First-principles data

Formula & Case & Theory & Remark & Result \\
\hline
α-cristobalite SiO$_{2}$(101) with a single-silanol density of 4.9 nm⁻² & band of the O-H stretch of hydrogen-bonded OH bonded to Si (the higher in wavenumber of 2 such; one mode per cell) at the reacting site after the step O-SiH3* + H2O → O-SiH2(OH)* + H2 (earlier: SiH3(NiPr2) binds at O-H and loses NiPr2 as HNiPr2), lateral cell size 1.6 nm² & rev-vdW-DF2 & the product may have lower forms & average length of the stretching bonds 0.984 angstrom \\
(2×1) Si(001) with H termination everywhere else & band of the symmetric C-H stretch of CH3 bonded to Si (one mode per cell) at the reacting site after the step SiH3CH3(g) → SiH2CH3* + H* (at the two atoms of one dimer (bare Ge and bare Ge)), lateral cell size 2.4 nm² & r²SCAN+rVV10 & the product may have lower forms & average length of the stretching bonds 1.093 angstrom; k$_{∥}$ (Cartesian, interatomic, along the bond) 30.3 eV/Å² \\